tetragonal Ba7BiSb2O2 (No. 139), neutral H interstitial, periodic cell with 24 atoms; r2SCAN+SOC; density of states within about 0.4 eV of the Fermi level 0.316 states/eV per atom
tetragonal Y5InGa2 intermetallic (No. 140), neutral Y vacancy (4-fold site), periodic cell with 32 atoms; MGGAC; density of states within about 0.4 eV of the Fermi level 0.635 states/eV per atom
monoclinic CoPtNi3Al3 intermetallic (No. 6); MS0; density of states within about 0.4 eV of the Fermi level 0.576 states/eV per atom
orthorhombic In4NP2As (No. 25); DFT (LDA); density of states within about 0.4 eV of the Fermi level 0.049 states/eV per atom
Sn2SiGe2 (Cm), P substituting for Ge (next to 1 Ge, 1 Si and 2 Sn), 6.25% P; DFT (PBEsol); density of states within about 0.4 eV of the Fermi level 0.172 states/eV per atom
trigonal YSc2 intermetallic (No. 164), Zr at the Y position, 1 of 9 replaced; hybrid DFT (HSE06); density of states within about 0.4 eV of the Fermi level 1.285 states/eV per atom
tetragonal Pd5AuCu2 intermetallic (No. 139), Pt at the Cu position, 1 of 8 replaced; r2SCAN+rVV10; density of states within about 0.4 eV of the Fermi level 0.906 states/eV per atom
rhombohedral Ba2PdCuAl6 intermetallic (No. 166), Sr at the Ba position, 1 of 8 replaced; optB88-vdW; density of states within about 0.4 eV of the Fermi level 0.302 states/eV per atom
orthorhombic calcium tin selenide CaSn4Se6 (No. 35); DFT (PBEsol); density of states within about 0.4 eV of the Fermi level 0.447 states/eV per atom; shear modulus (Hill average) 18.00 GPa; Young's modulus (Hill average) 48.37 GPa; Poisson's ratio (Hill average) 0.343; longitudinal speed of sound in a polycrystal 3.680 km/s; transverse speed of sound in a polycrystal 1.797 km/s
Ti4Fe4CoIr3In4 (P-43m); DFT (PBEsol); density of states within about 0.4 eV of the Fermi level 0.408 states/eV per atom; spin polarisation near the Fermi level 5.81 %; largest spin moment on one atom 0.344 μB
cubic WNiAl2 intermetallic (No. 225); WC; density of states within about 0.4 eV of the Fermi level 0.850 states/eV per atom
Zr6TiC7 (C2/m), Sc substituting for Zr (site 1 of 3), 1 in 18; N12; density of states within about 0.4 eV of the Fermi level 0.187 states/eV per atom
monoclinic Mg6Sn5Bi intermetallic (No. 12), neutral native Sn interstitial, periodic cell with 24 atoms; DFT (PBEsol); density of states within about 0.4 eV of the Fermi level 0.410 states/eV per atom
tetragonal hafnium germanide Hf2Ge (No. 140), Zn at the Ge position, 1 of 8 replaced; vdW-DF3-opt1; density of states within about 0.4 eV of the Fermi level 0.600 states/eV per atom
orthorhombic La2Pt3IrSn4 intermetallic (No. 21); DFT (PBEsol); density of states within about 0.4 eV of the Fermi level 0.596 states/eV per atom
Ca4Cu (Pm-3m), neutral O interstitial, 40-atom cell; MS-B86bl (remark: doubtful); density of states within about 0.4 eV of the Fermi level 0.885 states/eV per atom
D019 Ti3Sn, Pb at the Sn position, 1 of 6 replaced; r2SCAN-L; density of states within about 0.4 eV of the Fermi level 1.223 states/eV per atom
Ta7Ir6 (R-3m), W substituting for Ta (15-fold site), 1 in 28; DFT (PBEsol); density of states within about 0.4 eV of the Fermi level 0.798 states/eV per atom
tetragonal calcium magnesium antimonide CaMgSb (No. 139), Hf at the Ca position, 1 of 18 replaced; DFT (LDA); density of states within about 0.4 eV of the Fermi level 0.257 states/eV per atom
V2Te3, Bi substituting for Te (site 1 of 3) in a sheet, 8.33% Bi; DFT (r2SCAN); density of states within about 0.4 eV of the Fermi level 0.499 states/eV per atom
Mg3HfNi4 (P4/mmm), neutral Mg vacancy (next to 1 Hf, 5 Mg and 8 Ni), 32-atom cell; SOGGA; density of states within about 0.4 eV of the Fermi level 0.618 states/eV per atom
rhombohedral niobium molybdenum tin germanide Nb3Mo3SnGe (No. 146), Sb at the Sn position, 1 of 4 replaced; hybrid DFT (HSE06); density of states within about 0.4 eV of the Fermi level 0.330 states/eV per atom
monoclinic WMo8Pt3 intermetallic (No. 10), neutral Pt vacancy (next to 10 Mo and 2 W), periodic cell with 24 atoms; DFT (r2SCAN); density of states within about 0.4 eV of the Fermi level 0.863 states/eV per atom
Ca2Al3Ga5 (C222); DFT (PBEsol); density of states within about 0.4 eV of the Fermi level 0.304 states/eV per atom; highest zone-centre vibration of the computed cell 303.4 cm⁻¹; energy of mixing from CaAl4 and CaGa4 in the I4/mmm structure -54.85 meV/atom
monoclinic Y7LuAsP3Te4 (No. 5), middle dopant pair; DFT (PBEsol); density of states within about 0.4 eV of the Fermi level 0.345 states/eV per atom; interaction energy of the pair (negative for attraction) -0.009 eV
Cr2Ru (Fd-3m), neutral He interstitial, 24-atom cell; DFT (r2SCAN); density of states within about 0.4 eV of the Fermi level 0.743 states/eV per atom
cubic calcium nickel oxide CaNi3O4 (No. 223), neutral O vacancy, periodic cell with 32 atoms; r2SCAN+rVV10; density of states within about 0.4 eV of the Fermi level 0.372 states/eV per atom
ε-Ti2N; hybrid DFT (HSE06); density of states within about 0.4 eV of the Fermi level 0.347 states/eV per atom
cubic strontium gold antimonide SrAu4Sb (No. 216); LAK; density of states within about 0.4 eV of the Fermi level 0.337 states/eV per atom
triclinic TaW3S3Se5 (No. 1); MS-B86bl; density of states within about 0.4 eV of the Fermi level 0.297 states/eV per atom
WTiMo2Se8 (Imm2); GFN1-xTB (tight binding); density of states within about 0.4 eV of the Fermi level 0.402 states/eV per atom
cubic TaMo15 intermetallic (No. 221), Nb at the Mo position (site 2 of 4), 1 of 30 replaced; DFT (PBEsol); density of states within about 0.4 eV of the Fermi level 0.571 states/eV per atom